DFT results

Crystal & Symmetry & Case & Functional & Result \\
\hline
CaZr2Zn6 & #191 & - & revTPSS & density of electronic states g(E) within roughly 0.4 eV on either side of the Fermi level 0.677 states/eV per atom \\
La2Ir3RhGe4 & #115 & H_i^{×} center, 30-atom cell & GAM & density of electronic states g(E) within roughly 0.4 eV on either side of the Fermi level 0.599 states/eV per atom \\
Ir8Rh2Co & C2/m & - & HISS & density of electronic states g(E) within roughly 0.4 eV on either side of the Fermi level 0.646 states/eV per atom; spin polarisation in the vicinity of the Fermi level 1.12 %; largest local magnetic moment (spin contribution) 2.449 μB \\
Sc5Si2As & #69 & v_As^{×} center, 32-atom cell & r2SCAN & density of electronic states g(E) within roughly 0.4 eV on either side of the Fermi level 1.016 states/eV per atom \\
VPt2Pd & #123 & - & r2SCAN+rVV10 & density of electronic states g(E) within roughly 0.4 eV on either side of the Fermi level 0.892 states/eV per atom; spin polarisation in the vicinity of the Fermi level 61.15 %; largest local magnetic moment (spin contribution) 1.654 μB \\
V5Se4 & #87 & - & r2SCAN+SOC & density of electronic states g(E) within roughly 0.4 eV on either side of the Fermi level 0.713 states/eV per atom \\
Hf3Ti4N7 & #166 & H_N center (site 4 of 4), 4.76% H & PBEsol & density of electronic states g(E) within roughly 0.4 eV on either side of the Fermi level 0.364 states/eV per atom \\
SrIr & Pnma & - & BEEF-vdW & density of electronic states g(E) within roughly 0.4 eV on either side of the Fermi level 0.610 states/eV per atom \\
Y4Ni3Bi8 & P-4m2 & neutral Ni interstitial, 30-atom cell & PBEsol & density of electronic states g(E) within roughly 0.4 eV on either side of the Fermi level 0.573 states/eV per atom \\
CaYNi2As2 & #164 & Sb_As center, 25% Sb & AM05 & density of electronic states g(E) within roughly 0.4 eV on either side of the Fermi level 0.633 states/eV per atom \\
TiNb2Sb & #131 & Sb_Ti^{×} center, 32-atom cell & r2SCAN+SOC & density of electronic states g(E) within roughly 0.4 eV on either side of the Fermi level 0.815 states/eV per atom \\
Mg2Ir3Zn3 & Amm2 & neutral Zn vacancy (12-fold site), 24-atom cell & HSE06 & density of electronic states g(E) within roughly 0.4 eV on either side of the Fermi level 0.482 states/eV per atom \\
Sn2GeSi9 & #156 & Al_Ge center, 1 in 4 & HSE06 & density of electronic states g(E) within roughly 0.4 eV on either side of the Fermi level 0.059 states/eV per atom \\
VTe2 (vanadium(IV) telluride) & #164 & - & LDA & density of electronic states g(E) within roughly 0.4 eV on either side of the Fermi level 0.982 states/eV per atom; spin polarisation in the vicinity of the Fermi level 44.69 %; largest local magnetic moment (spin contribution) 1.126 μB \\
Pd3In & P63/mmc & neutral In-on-Pd antisite, 24-atom cell & LAK & density of electronic states g(E) within roughly 0.4 eV on either side of the Fermi level 0.366 states/eV per atom \\
Ba2ZnAl7 & P-4m2 & Y substituting for Ba, 1 in 8 & SCAN+rVV10 & density of electronic states g(E) within roughly 0.4 eV on either side of the Fermi level 0.264 states/eV per atom \\
SrPd3Cu2 & P6/mmm & - & HSE06 & density of electronic states g(E) within roughly 0.4 eV on either side of the Fermi level 0.225 states/eV per atom \\
WMoSTe3 & #6 & - & rVV10 & density of electronic states g(E) within roughly 0.4 eV on either side of the Fermi level 0.350 states/eV per atom \\
Ca2CoNi3As4 & P-4m2 & - & PBEsol & density of electronic states g(E) within roughly 0.4 eV on either side of the Fermi level 0.566 states/eV per atom; spin polarisation in the vicinity of the Fermi level -13.03 %; largest local magnetic moment (spin contribution) 0.976 μB \\
Ta4NiPt3Si4 & P-43m & - & LDA & density of electronic states g(E) within roughly 0.4 eV on either side of the Fermi level 0.881 states/eV per atom \\
TaIr & #51 & Cd_Ir center (site 2 of 2), 1 in 12 & r2SCAN & density of electronic states g(E) within roughly 0.4 eV on either side of the Fermi level 0.722 states/eV per atom \\
LaMn7O12 & #204 & Ge_Mn center (4-fold site), 1 in 14 & PBEsol & density of electronic states g(E) within roughly 0.4 eV on either side of the Fermi level 0.415 states/eV per atom; spin polarisation in the vicinity of the Fermi level -16.28 %; total magnetization of the cell 51.8 μB; largest local magnetic moment (spin contribution) 3.489 μB \\
LaIr3Pt2 & #191 & - & TM & density of electronic states g(E) within roughly 0.4 eV on either side of the Fermi level 0.827 states/eV per atom \\
Sr2Au2Al & #43 & - & PBEsol & density of electronic states g(E) within roughly 0.4 eV on either side of the Fermi level 0.585 states/eV per atom \\